DFT results

SrScSi4N7 (P63mc), at 300 K by r²SCAN → phonon frequency below which 50% of the heat is carried for a grain size of 100 nm 174 1/cm, phonon frequency below which 90% of the heat is carried for a grain size of 100 nm 416 1/cm
Zn₂Ge₂As₃P (C2), electrons by HSE06+SOC → thermopower S with 1e+18 carriers/cm³ at 300 K -297 uV/K, thermopower S with 1e+19 carriers/cm³ at 300 K -184 uV/K, thermopower S with 1e+20 carriers/cm³ at 300 K -95 uV/K, thermopower S with 1e+21 carriers/cm³ at 300 K -41 uV/K
LiYS₂ (R3̄m) by r²SCAN → largest ω_LO among the polar modes 361 1/cm
NH₄CN₇ (P2₁) by r2SCAN+rVV10 → phonon cutoff frequency 3519 1/cm, maximum ω_LO(Γ) 3519 1/cm, phonon band center 1022 1/cm, equivalent Debye temperature for the first phonon frequency moment 1961 K, largest phonon band gap 709 1/cm, zero-point energy (ZPE) 190.1 meV atom⁻¹
MnGaGe (P4/nmm) by r²SCAN → pressure shift rate of the highest-frequency vibrational mode 4.7 cm-1/GPa, Grüneisen parameter γ_i of the highest-wavenumber mode 1.41, smallest Gruneisen parameter of phonon modes at 50 cm-1 and above 1.2, bulk modulus 75 GPa
BiCrAsO₆ (C2) by r2SCAN+U → mean onsite force constant of the bismuth atoms 133 N/m, mean onsite force constant of the chromium atoms 457 N/m, mean onsite force constant of the arsenic atoms 507 N/m, mean onsite force constant of the oxygen atoms 228 N/m
magnesium metasilicate (Pbcn), 300 K by r²SCAN → phonon frequency below which 50% of the heat is carried for a grain size of 100 nm 131 1/cm, phonon frequency below which 90% of the heat is carried for a grain size of 100 nm 366 1/cm
SrAl₂C₂ (P3̄m1) by r²SCAN → u_rms of Sr along c at 298 K 0.076 Å, Sr RMS displacement ⊥ c at 298 K 0.071 Å, u_rms of Al along c at 298 K 0.060 Å, Al RMS displacement ⊥ c at 298 K 0.063 Å, u_rms of C along c at 298 K 0.070 Å, C RMS displacement ⊥ c at 298 K 0.065 Å